crystal  symmetry  experimental value  functional  formation energy [eV/atom]
Sr2La2O5  R-3m  -  r²SCAN+rVV10  -3.34
Mg4Te3Se  R32, rhombohedral  -  r²SCAN+rVV10  -0.99
Ca6Ge8SbO24  P1, triclinic  -  HSE06 hybrid DFT  -2.17
SrSc2Sn2Se  Pmmn  -  r²SCAN+rVV10  -1.21
HgBe4Te5  C222  -  r²SCAN+rVV10  -0.36
Zr9Ga2C6  P-31m, trigonal  -  r2SCAN meta-GGA  -0.85
BiInSe3  R3m, rhombohedral  -  r²SCAN+rVV10  -0.55
CaPbMgTe3  P3m1, trigonal  -  r²SCAN+rVV10  -1.11
Ta6Nb7Te26  R-3c  -  r²SCAN+D4  -0.48
CuCrHfS4  Imma, orthorhombic  -  r2SCAN meta-GGA  -1.25
TiGeAs  P4/nmm, tetragonal  -  r2SCAN meta-GGA  -0.58
titanium monosilicide  I41/amd, tetragonal  TiSi (orthorhombic, Pnma): formation enthalpy = -39.2 kcal/mol, or -0.85 eV/atom  r2SCAN meta-GGA  -0.78
Cs10AgBiCu4Nb4Te20  C2, monoclinic  -  r2SCAN meta-GGA  -0.78
La2CePN5  P4/ncc  -  r2SCAN meta-GGA  -1.47
Zr3Pd5In  P4/nmm, tetragonal  -  r2SCAN meta-GGA  -0.70
Mo2MnC2  Cmcm  -  r2SCAN meta-GGA  0.00